Calculations on As₂GaIn (space group Imma, no. 74) with DFT (PBEsol) yield a density of states within about 0.4 eV of the Fermi level of 0.537 states/eV per atom and an energy relative to the P4/mmm order of -15.61 meV/atom.

With rigid-ion Morse (force field), we obtain for geikielite (MgO₃Ti) (space group R3̄, no. 148) (-4.5% strain applied along the [0001] axis) an energy relative to the unstrained cell of 16.55 meV/atom and a uniaxial stress, positive in tension of -11.13 GPa.

With DFT (r2SCAN), we obtain for AsBiLa₂ (space group P4/mmm, no. 123) (1.5 GPa) a change in volume of -2.408 %.

Calculations on In₄PSb₃ (space group I222, no. 23) with DFT (PBEsol) yield a formation energy of 0.03 eV per atom.

With DFT (LDA), we obtain for RbKCdTe (space group F-43m) a bulk modulus of 19 GPa.

Calculations on orthorhombic-I O₂Zr (space group Pbca, no. 61) (+1.6% (001) biaxial strain, out-of-plane dimension fixed) with GW (G0W0 from HSE06) yield a calculated band gap of 5.57 eV. In the lab, unstrained O2Zr (phase not stated) shows a band gap of 5.7 eV (approximate).

With EAM (force field), we obtain for AgCu2Al4 (space group R-3m) (at 8 GPa) a volume of 14.3 Å³ per atom.

Calculations on Cr₃Ge (space group Fm3̄m, no. 225) ((111) plane strained biaxially by +0.5%) with hybrid DFT (HSE06) yield a calculated band gap of 0.00 eV. In the lab, unstrained Cr3Ge (A15, Pm-3n) shows a band gap of 0 eV (a metal, no gap).

Calculations on Se₂Zr₃ (space group I4/mmm, no. 139) (1.5 GPa) with rVV10 yield a volume of 21.9 Å³ per atom.

With DFT (PBEsol), we obtain for F₄La₂Se₂Sr (space group I4/mmm, no. 139) (cell parameters taken from SrLa₂S₂F₄) a shear modulus (Hill average) of 50.57 GPa, a Young's modulus (Hill average) of 131.6 GPa, an elastic constant C11 of 176.3 GPa, an elastic constant C12 of 76.67 GPa and an elastic constant C13 of 83.96 GPa.

With GW (G0W0 from HSE06), we obtain for Bi₆O₈Se (space group R3̄, no. 148) a calculated smallest direct gap of 3.324 eV and a median energy of the optical transitions of 6.204 eV.

With hybrid DFT (HSE06), we obtain for Ba₂Cu₂La₂S₃Se₃ (space group Pm, no. 6) ((001) plane strained biaxially by +3%) a lattice constant a of 9.242 Å, a lattice constant b of 4.329 Å, a lattice constant c of 8.932 Å, a density of 4.829 g/cm³, a mean distance to the nearest neighbour of 2.716 Å and a shortest distance from Cu to its first shell of neighbours of 2.320 Å.

Calculations on Nb₂Ni₃S₈ (space group P3̄m1, no. 164) with r2SCAN+rVV10 (remark: not the ground state) yield a formation energy of -0.76 eV per atom.

Calculations on InPd₃Zn₂ (space group P4/mmm, no. 123) (-1.2% strain applied along the [100] axis) with DFT (r2SCAN) yield a density of states within about 0.2 eV of the Fermi level of 0.350 states/eV per atom, an energy relative to the unstrained cell of 0.025 meV/atom and a uniaxial stress, positive in tension of -0.144 GPa.

Calculations on Ca2CdAsBi (space group Cmc21) (on the lattice of Ca2CdSbBi) with DFT (PBEsol) yield a calculated smallest direct gap of 0.218 eV.

Calculations on BiCr₂Te₆ (space group P3̄1m, no. 162) with DFT (LDA) yield a magnetic moment of 0.48 μB per atom.

Calculations on Li₂NbO₄Tl (space group I4̄2m, no. 121) with SevenNet-l3i5 (machine-learned potential) yield an elastic constant C44 of 9.40 GPa and a Poisson's ratio (Hill average) of 0.357.

With DFT (r2SCAN), we obtain for AlHfNiPd (space group P6̄m2, no. 187) a density of states within about 0.2 eV of the Fermi level of 0.557 states/eV per atom.

With HSE12s, we obtain for FeAu7 (space group I4/mmm) a volume of 17.4 Å³ per atom.

Calculations on CdMgSe₂ (space group Cmc2₁, no. 36) with WC yield a calculated smallest direct gap of 0.491 eV.

With SCAN, we obtain for Ca₁₀N₄S₃Se (space group P1, no. 1) an electron effective mass of 0.37 electron masses.

With DFT (r2SCAN), we obtain for In3AlP4 (space group R-3m) a volume of 19.6 Å³ per atom.

With DFT (r2SCAN), we obtain for C₃GaTi₄ (space group P6₃/mmc, no. 194) ((0001) plane strained biaxially by +2%) a lattice constant a of 3.145 Å, a lattice constant c of 22.97 Å, a density of 5.017 g/cm³, a mean distance to the nearest neighbour of 2.213 Å, a shortest distance from Ga to its first shell of neighbours of 2.831 Å and a longest distance from Ga to its first shell of neighbours of 3.145 Å. In experiments on unstrained C3GaTi4 (MAX phase, P63/mmc), a = 3.06 Å.

Calculations on As₃In₄N (space group Pmm2, no. 25) ((001) plane strained biaxially by -0.75%) with DFT (r2SCAN) yield a volume of 24.5 Å³ per atom.